DFT results

Within PBEsol on HSE06 geometries, Y on Al's site next to a vacancy of Al in wurtzite AlN (P63mc) (charge -1, spin 1, about Cs symmetry, nucleus: Al with 4 N at 1.78 to 1.92 Å, 3.14 Å from the atom with the most spin, mean of 2 alike) (remark: the isotropic part lacks core polarization) is found to have an isotropic hyperfine parameter a for ²⁷Al of -4.11 MHz and a ²⁷Al dipolar hyperfine coupling b (A∥ = a_iso + 2b) of 0.45 MHz.
N_O-N_O in θ-alumina (charge +1, spin 1/2, on the O site with 3 Al at a mean 1.79 Å and the O site with 3 Al at a mean 1.79 Å, about C2h symmetry, nucleus: Al with 3 O at 1.73 to 1.76 Å and 1 N at 1.99 Å, 1.99 Å from the atom with the most spin, mean of 4 alike) was studied in r2SCAN on HSE06 geometries (remark: this charge is never the stable one; the isotropic part lacks core polarization), where its isotropic hyperfine parameter a for ²⁷Al equals 45.7 MHz and its ²⁷Al dipolar hyperfine coupling b (A∥ = a_iso + 2b) equals 7.15 MHz.